Al(111) (clean surface), F atom (bonded to 2 Al of the surface; one of 2 alike) of the adsorbed product of the step WF5* → WF4* + F* (earlier: WF6 dissociates at its bond to F), adsorption density 0.91 nm⁻² | r²SCAN+rVV10 (remark: not fully relaxed in its magnetic state; may be in another magnetic state; the product may have lower forms) | shortest F–Al bond length to the surface 1.82 Å | longest F–Al(surf) bond length 1.91 Å | height above the topmost non-hydrogen atom of the adsorbate-free surface 1.8 Å